Formula & Symmetry & Case & Functional & Formation energy per atom [eV per atom] & measured \\
\hline
NaHoGe2Te4 & P21/m & - & r²SCAN+rVV10 & -0.75 & - \\
Ti12Si17As7 & Amm2 & - & r2SCAN & -0.61 & - \\
Mn5Fe2Co12 & R3 & - & r2SCAN & -0.12 & - \\
Hf7Ge16SiO48 & P2 & - & r2SCAN & -2.36 & - \\
TiTaO4 & P2/m & - & r²SCAN+rVV10 & -2.94 & - \\
GaTi4Si3Se4 & P-42m & - & r2SCAN & -0.91 & - \\
MnNi & Imma & - & r2SCAN & -0.26 & - \\
LaAsS & P4mm & - & r²SCAN+rVV10 & -1.90 & - \\
BaBON & P21/c & - & HSE06 & -2.00 & - \\
V14N15 & P-6m2 & - & PBEsol & -1.28 & - \\
BaAc2ThGeS3 & P4/mmm & - & r2SCAN & -1.98 & - \\
Li2Mg30Zn8O39 & Cmmm & - & r2SCAN & -2.63 & - \\
Ag7Ga6Te13 & C2 & - & r2SCAN & -0.31 & - \\
Zn15PtSn8O32 & C2/m & NM calculation & r²SCANh & -1.66 & - \\
Ta2HS & P4/nmm & - & r²SCAN+rVV10 & -0.49 & - \\
IrCu & P-3m1 & - & r2SCAN & 0.04 & - \\
KTaN2 & R-3m & - & r²SCAN+rVV10 & -1.08 & - \\
KNaAgSbS4 & I-4 & - & r²SCAN+rVV10 & -0.74 & - \\
Hg8Cd7PtO16 & P21/c & - & HSE06 & -0.61 & - \\
MnCl2 & P-3m1 & - & r²SCAN+rVV10 & -1.67 & MnCl2 (R-3m): formation enthalpy = -482.4 kJ/mol (298 K) \\
B2AsP & P3m1 & - & r2SCAN & -0.26 & - \\
AlIrV2O8 & C2/m & - & r²SCAN+U & -2.23 & - \\
Ti3NbC2N2 & R-3m & - & PBEsol & -1.35 & - \\
MgZnMnO4 & P4122 & - & r²SCAN+U & -2.24 & - \\
Ca4HfGeO8 & P21/m & - & r2SCAN & -3.11 & - \\
TiIrO4 & Cmmm & - & SCAN & -2.10 & - \\
MgZn2Be2Te5 & I-4m2 & - & SCAN & -0.53 & - \\
GaGeTe & R-3m & - & r²SCAN+rVV10 & -0.28 & - \\
LaLu(BO3)2 & P21/m & - & r2SCAN & -3.29 & - \\
AlSi4C4N & R3m & - & r²SCAN+rVV10 & -0.57 & - \\
CsScPt3 & P-3m1 & - & r²SCAN+rVV10 & -0.80 & - \\
La47MgNi15O & Cm & - & r2SCAN & -0.23 & - \\